Computed values

crystal	system	functional	remark	E_LUMO − E_vac of the slab after reaction, with any gaseous byproduct removed [eV]
α-cristobalite SiO2(101) with 4.9 single silanols per nm²	reaction O-Zr(NMe2)3* + H2 → O-ZrH(NMe2)2* + HNMe2 (co-reactant's ligand exchange; following O-H* + Zr(NMe2)4 → O-Zr(NMe2)3* + HNMe2; the grafted Zr is bonded to one O and one OH of the surface), 1.63 nm² cell	HSE06-D3(BJ)//r2SCAN+rVV10	the starting surface has a lower form	-1.04